Calculations on SrV4O10 in P-1 with r2SCAN meta-GGA yield a G of 46 GPa and a modulus of elasticity of 121 GPa. Calculations on Sc3CP in Cmcm, #63 with r2SCAN meta-GGA yield a G of 77 GPa and a modulus of elasticity of 188 GPa.